First-principles data

amorphous HfO2 with 6.7 OH per nm², reaction [C4H4N]* + HfCl4 → Cl* + [C4H4N]HfCl3 at a full inhibitor layer of pyrrole (bound by pyrrole + OH* → C4H4N* + H2O; 3.3 per nm²), less one molecule per cell,, 1.19 nm² cell, gas at 10 Pa by transition-state theory on ωB97M-V//r²SCAN+rVV10 (remark: not checked against measurements; from a constrained structure, not a true saddle; in the adsorbed product the ligand only bridges to the surface; one patch of a glass that a learned potential made; the products lie above the transition state; the separated products may be too high; with estimated vibrations) → log10(r$_{net}$ / s⁻¹) per site at 150 °C, competing reactions neglected -7.9, log10(r$_{net}$ / s⁻¹) per site at 250 °C, competing reactions neglected -2.8, log10(r$_{net}$ / s⁻¹) per site at 350 °C, competing reactions neglected 0.6
clean ruthenium (0001) surface, reaction RuCp2 → C10H9Ru* + H* (by C-H scission; RuCp2 = bis(cyclopentadienyl)ruthenium) at a full inhibitor layer of trimethoxy(propyl)silane (bound by Si(nPr)(OMe)3 → SiC6H15O3* + ½ H2; 1.9 per nm²), 1.57 nm² surface unit cell, gas-phase pressure of 10 Pa by transition-state theory on r²SCAN+rVV10 (remark: not checked against measurements; assumes that the H is carried off; the inhibitors move aside, over an unknown barrier; with estimated vibrations) → log10(r$_{net}$ / s⁻¹) per site at 150 °C, competing reactions neglected -1.6, log10(r$_{net}$ / s⁻¹) per site at 250 °C, competing reactions neglected -1.4, log10(r$_{net}$ / s⁻¹) per site at 350 °C, competing reactions neglected -1.2
amorphous Al2O3 with 7.2 OH per nm², reaction O-[C3H9Si]* + HfCl4 → O-HfCl3* + [C3H9Si]Cl at a full inhibitor layer of (dimethylamino)trimethylsilane (bound by SiMe3(NMe2) + H* → SiC3H9* + C2H7N; 2.7 per nm²), less one molecule per cell,, 1.11 nm² cell, gas at 10 Pa by transition-state theory on ωB97M-V//r²SCAN+rVV10 (remark: not checked against measurements; one patch of a glass that a learned potential made; the slab has a lower form; with estimated vibrations) → log10(r$_{net}$ / s⁻¹) per site at 150 °C, competing reactions neglected -7.3, log10(r$_{net}$ / s⁻¹) per site at 250 °C, competing reactions neglected -3.4, log10(r$_{net}$ / s⁻¹) per site at 350 °C, competing reactions neglected -0.7
dehydrated a-SiO$_{2}$ (1.4 free OH nm⁻², strained and exposed Si), reaction HfCl4 → HfCl3* + Cl* at a full inhibitor layer of aniline (bound by aniline → C6H6N* + H*; 1.4 per nm²), less one molecule per cell,, 1.45 nm² surface unit cell, gas-phase pressure of 10 Pa by transition-state theory on optB88-vdW//r²SCAN+rVV10 (remark: not checked against measurements; one patch of a glass that a learned potential made; the slab has a lower form; with estimated vibrations) → log10(r$_{net}$ / s⁻¹) per site at 150 °C, competing reactions neglected 4.1, log10(r$_{net}$ / s⁻¹) per site at 250 °C, competing reactions neglected 4.1, log10(r$_{net}$ / s⁻¹) per site at 350 °C, competing reactions neglected 4.0
amorphous Si$_{3}$N$_{4}$ surface with 4.3 NH$_{2}$ nm⁻² and 4.3 NH nm⁻², reaction N-H* + Hf(NEtMe)4 → N-Hf(NEtMe)3* + HNEtMe (Hf(NEtMe)4 = tetrakis(ethylmethylamido)hafnium) at a full inhibitor layer of acetic acid (bound by AcOH + NH2* → C2H3O2* + NH3; 4.3 per nm²), less one molecule per cell,, 1.16 nm² surface unit cell, gas-phase pressure of 10 Pa by transition-state theory on ωB97M-V//r²SCAN+rVV10 (remark: not checked against measurements; crowded by its periodic images; its edge-sharing tetrahedra may be unusually reactive; one patch of a glass that a learned potential made; the slab has a lower form; with estimated vibrations) → log10(r$_{net}$ / s⁻¹) per site at 150 °C, competing reactions neglected -5.9, log10(r$_{net}$ / s⁻¹) per site at 250 °C, competing reactions neglected -5.8, log10(r$_{net}$ / s⁻¹) per site at 350 °C, competing reactions neglected -5.7
bare W(110), reaction SiMe3(NEt2) → C7H18NSi* + H* (by C-H scission; SiMe3(NEt2) = (diethylamino)trimethylsilane), 1.13 nm² cell, gas at 10 Pa by transition-state theory on optB88-vdW//r²SCAN+rVV10 (remark: r2SCAN+rVV10 missed its lab check on sticking probabilities; assumes that the H is carried off) → log10(r$_{net}$ / s⁻¹) per site at 150 °C, competing reactions neglected 3.3, log10(r$_{net}$ / s⁻¹) per site at 250 °C, competing reactions neglected 2.1, log10(r$_{net}$ / s⁻¹) per site at 350 °C, competing reactions neglected 1.3, log10(r$_{net}$ / s⁻¹) per site at 450 °C, competing reactions neglected 0.7
bare TiN(100), reaction SiMe3(NEt2) → C7H18NSi* + H* (by C-H scission, on the surface's metal atoms; SiMe3(NEt2) = (diethylamino)trimethylsilane), 1.16 nm² cell, gas at 10 Pa by transition-state theory on optB88-vdW//r²SCAN+rVV10 (remark: r2SCAN+rVV10 missed its lab check on sticking probabilities; assumes that the H is carried off; with estimated vibrations) → log10(r$_{net}$ / s⁻¹) per site at 150 °C, competing reactions neglected -10.0, log10(r$_{net}$ / s⁻¹) per site at 250 °C, competing reactions neglected -8.4, log10(r$_{net}$ / s⁻¹) per site at 350 °C, competing reactions neglected -7.3, log10(r$_{net}$ / s⁻¹) per site at 450 °C, competing reactions neglected -6.4
Cu2O(100) with 5.6 bridging OH per nm² (a model of copper's native oxide), reaction O-H* + CoCp2 → O-Co(C5H5)* + CpH (CoCp2 = bis(cyclopentadienyl)cobalt), 1.43 nm² cell, gas at 10 Pa by transition-state theory on HSE06-D3(BJ)//r²SCAN+rVV10 (remark: r2SCAN+rVV10 missed its lab check on sticking probabilities; a spin crossing wasn't calculated; its electronic state is in doubt) → log10(r$_{net}$ / s⁻¹) per site at 150 °C, competing reactions neglected -7.5, log10(r$_{net}$ / s⁻¹) per site at 250 °C, competing reactions neglected -6.3, log10(r$_{net}$ / s⁻¹) per site at 350 °C, competing reactions neglected -5.5, log10(r$_{net}$ / s⁻¹) per site at 450 °C, competing reactions neglected -4.9
wurtzite CoO(0001) with 5.7 bridging OH per nm² (a model of cobalt's native oxide), reaction Ru(EtCp)2 → C14H17Ru* + H* (by C-H scission; Ru(EtCp)2 = bis(ethylcyclopentadienyl)ruthenium) at a full inhibitor layer of butanethiol (bound by BuSH + OH* → C4H9S* + H2O; 5.7 per nm²), less one molecule per cell,, 1.40 nm² cell, gas at 10 Pa by transition-state theory on optB88-vdW//r²SCAN+rVV10 (remark: not checked against measurements; from a constrained structure, not a true saddle; the final products' energy is unknown; this method nearly closes the oxide's gap; with estimated vibrations) → log10(r$_{net}$ / s⁻¹) per site at 150 °C, competing reactions neglected -30.5, log10(r$_{net}$ / s⁻¹) per site at 250 °C, competing reactions neglected -24.9, log10(r$_{net}$ / s⁻¹) per site at 350 °C, competing reactions neglected -21.1
clean rhodium (111) surface, reaction BuSH → C4H9S* + H* (by C-H scission; BuSH = butanethiol), 0.99 nm² surface unit cell, gas-phase pressure of 10 Pa by transition-state theory on rev-vdW-DF2//r²SCAN+rVV10 (remark: this method missed its lab check on sticking probabilities; a lower path may exist; assumes that the H is carried off; its electronic state is in doubt; r2SCAN+rVV10's magnetism here may be an artefact; with estimated vibrations) → log10(r$_{net}$ / s⁻¹) per site at 150 °C, competing reactions neglected 4.4, log10(r$_{net}$ / s⁻¹) per site at 250 °C, competing reactions neglected 4.4, log10(r$_{net}$ / s⁻¹) per site at 350 °C, competing reactions neglected 4.3, log10(r$_{net}$ / s⁻¹) per site at 450 °C, competing reactions neglected 4.3
clean copper (111) surface, reaction HfCp(NMe2)3 → C11H22HfN3* + H* (by C-H scission; HfCp(NMe2)3 = (cyclopentadienyl)tris(dimethylamido)hafnium) at a full inhibitor layer of trichloro(propyl)silane (bound by Si(nPr)Cl3 → SiC3H7Cl2* + Cl*; 2.0 per nm²), less one molecule per cell,, 1.48 nm² surface unit cell, gas-phase pressure of 10 Pa by transition-state theory on optB88-vdW//r²SCAN+rVV10 (remark: not checked against measurements; an unconfirmed saddle; assumes that the H is carried off; the inhibitors move aside, over an unknown barrier; with estimated vibrations) → log10(r$_{net}$ / s⁻¹) per site at 150 °C, competing reactions neglected 4.1, log10(r$_{net}$ / s⁻¹) per site at 250 °C, competing reactions neglected 4.1, log10(r$_{net}$ / s⁻¹) per site at 350 °C, competing reactions neglected 4.0
a-InGaZnO$_{4}$ slab with 6.9 surface OH per nm², reaction O-H* + Ru(tmm)(CO)3 → O-Ru(CO)3(tmm·H)* (Ru(tmm)(CO)3 = tricarbonyl(trimethylenemethane)ruthenium) at a full inhibitor layer of (dimethylamino)trimethylsilane (bound by SiMe3(NMe2) + H* → SiC3H9* + C2H7N; 3.4 per nm²), 1.16 nm² surface unit cell, gas-phase pressure of 10 Pa by transition-state theory on rev-vdW-DF2//r²SCAN+rVV10 (remark: not checked against measurements; a surface atom is drawn up, over an unknown barrier; from a constrained structure, not a true saddle; one patch of a glass that a learned potential made; the final products' energy is unknown; the slab has a lower form; with estimated vibrations) → log10(r$_{net}$ / s⁻¹) per site at 150 °C, competing reactions neglected -36.7, log10(r$_{net}$ / s⁻¹) per site at 250 °C, competing reactions neglected -29.9, log10(r$_{net}$ / s⁻¹) per site at 350 °C, competing reactions neglected -25.2
AlN(0001) with 0.75 ML NH$_{2}$ + 0.25 ML NH$_{3}$ on the surface Al atoms, reaction N-H* + HfCp2Cl2 → N-Hf(C5H5)Cl2* + CpH (with that N pulled off the surface, so that the unit has no bond to the surface; HfCp2Cl2 = dichlorobis(cyclopentadienyl)hafnium), 1.00 nm² surface unit cell, gas-phase pressure of 10 Pa by transition-state theory on r²SCAN+rVV10 (remark: this method missed its lab check on sticking probabilities; a higher saddle may lie on the way; a lower path may exist; a product has no bond to the surface, and might desorb; the polar slab has an unscreened field; with estimated vibrations) → log10(r$_{net}$ / s⁻¹) per site at 150 °C, competing reactions neglected -28.4, log10(r$_{net}$ / s⁻¹) per site at 250 °C, competing reactions neglected -23.2, log10(r$_{net}$ / s⁻¹) per site at 350 °C, competing reactions neglected -19.7, log10(r$_{net}$ / s⁻¹) per site at 450 °C, competing reactions neglected -17.1
clean cobalt (0001) surface, reaction [C4H9S]* + Ru(EtCp)2 → EtCp* + [C4H9S]Ru(EtCp) (Ru(EtCp)2 = bis(ethylcyclopentadienyl)ruthenium) at a full inhibitor layer of butanethiol (bound by BuSH → C4H9S* + ½ H2; 6.1 per nm²), less one molecule per cell,, 1.47 nm² surface unit cell, gas-phase pressure of 10 Pa by transition-state theory on r²SCAN+rVV10 (remark: not checked against measurements; a structure isn't fully relaxed; an inhibitor lifts off the surface, over an unknown barrier; from a constrained structure, not a true saddle; the final products' energy is unknown; with estimated vibrations) → log10(r$_{net}$ / s⁻¹) per site at 150 °C, competing reactions neglected -39.1, log10(r$_{net}$ / s⁻¹) per site at 250 °C, competing reactions neglected -31.9, log10(r$_{net}$ / s⁻¹) per site at 350 °C, competing reactions neglected -26.9
a-MoO$_{3}$ with 4.1 OH/nm² (Mo native oxide model), reaction [C2H3O2]* + HfCl4 → Cl* + [C2H3O2]HfCl3* at a full inhibitor layer of acetic acid (bound by AcOH + OH* → C2H3O2* + H2O; 4.1 per nm²), 1.46 nm² surface unit cell, gas-phase pressure of 10 Pa by transition-state theory on HSE06-D3(BJ)//r²SCAN+rVV10 (remark: not checked against measurements; a lower path may exist; a structure isn't fully relaxed; a surface atom is drawn up, over an unknown barrier; from a constrained structure, not a true saddle; in the adsorbed product the ligand only bridges to the surface; one patch of a glass that a learned potential made; other bonds change too; the product can fall back, so it assumes a further step that takes 1 s; the reference layer relaxed to a lower form; with estimated vibrations) → log10(r$_{net}$ / s⁻¹) per site at 150 °C, competing reactions neglected -2.6, log10(r$_{net}$ / s⁻¹) per site at 250 °C, competing reactions neglected -4.8, log10(r$_{net}$ / s⁻¹) per site at 350 °C, competing reactions neglected -6.2
clean molybdenum (110) surface, reaction SiH3(NiPr2) → SiH3* + NiPr2* (SiH3(NiPr2) = (diisopropylamino)silane) at a full inhibitor layer of butanethiol (bound by BuSH → C4H9S* + ½ H2; 5.9 per nm²), less one molecule per cell,, 1.54 nm² surface unit cell, gas-phase pressure of 10 Pa by transition-state theory on rev-vdW-DF2//r²SCAN+rVV10 (remark: not checked against measurements; from a constrained structure, not a true saddle; the final products' energy is unknown; the inhibitors move aside, over an unknown barrier; with estimated vibrations) → log10(r$_{net}$ / s⁻¹) per site at 150 °C, competing reactions neglected -29.6, log10(r$_{net}$ / s⁻¹) per site at 250 °C, competing reactions neglected -24.3, log10(r$_{net}$ / s⁻¹) per site at 350 °C, competing reactions neglected -20.6
clean (001) surface of C54-type TiSi$_{2}$, reaction Ru(dmbd)(CO)3 → Ru(dmbd)(CO)2* + CO* (Ru(dmbd)(CO)3 = tricarbonyl(2,3-dimethylbutadiene)ruthenium), 1.57 nm² surface unit cell, gas-phase pressure of 10 Pa by transition-state theory on optB88-vdW//r²SCAN+rVV10 (remark: r2SCAN+rVV10 missed its lab check on sticking probabilities; other bonds change too; the product can fall back, so it assumes a further step that takes 1 s; the slab has a lower form) → log10(r$_{net}$ / s⁻¹) per site at 150 °C, competing reactions neglected 0.4, log10(r$_{net}$ / s⁻¹) per site at 250 °C, competing reactions neglected 0.1, log10(r$_{net}$ / s⁻¹) per site at 350 °C, competing reactions neglected 0.0, log10(r$_{net}$ / s⁻¹) per site at 450 °C, competing reactions neglected -0.2